{"compound": "Rb3CsH4Se4", "space_group": "P1", "system": "-2% uniaxial strain along [100]", "method": "DFT-r2SCAN", "lattice constant a [Å]": 7.106, "lattice constant b [Å]": 7.267, "lattice constant c [Å]": 7.798, "density [g/cm³]": 3.241, "mean distance to the nearest neighbour [Å]": 2.027, "shortest distance from Rb to its first shell of neighbours [Å]": 3.085}